First-principles data

We ran PBEsol on HSE06 geometries on a Ni-on-Si substitution (Ni_Si) in 4H-SiC (4H polytype, charge +1, spin 1/2, on the hexagonal site of Si, about Cs symmetry, nucleus: Ni with 4 C at 1.92 to 1.94 Å, part of the defect and with the most spin) (remark: not checked against measurements) and found that its quadrupole coupling eQVzz/h of ⁶¹Ni is -35.6 MHz.